Simulation summary

detachment of the dmap ligand from Al(C₂H₅)(dmap)* on NiAl(100) (Al-terminated) (dmap: 1-dimethylamino-2-propoxide) was studied in harmonic transition-state theory on optB88-vdW//rev-vdW-DF2 (remark: the same calculation in rev-vdW-DF2 missed its lab check on barriers), where its lg(k_fwd/s⁻¹) at 200 °C equals 8.9, its lg(k_fwd/s⁻¹) at 300 °C equals 9.7, its lg(k_fwd/s⁻¹) at 400 °C equals 10.2 and its 300 °C reverse rate constant per site at unit coverages, log10(k/s⁻¹) equals 6.2.